Calculated properties

Ni grown by thermal ALD on Ni(111) with the Ni(dmap)2/NH₃/H₂ sequence, doses: 10 Pa for 2 s then 100 Pa for 10 s then 100 Pa for 10 s, with 5 s purges, dmap: 1-dimethylamino-2-propoxide by a mean-field microkinetic model on optB88-vdW//rev-vdW-DF2 (worse than guessing on published processes) (remark: this model missed its lab check; the model has no sink for the precursor's carbon, so any that stays limits growth; self-limited growth, with solid C favoured; not yet steady) → net Ni growth per cycle (100 °C) 0.27 atoms/nm²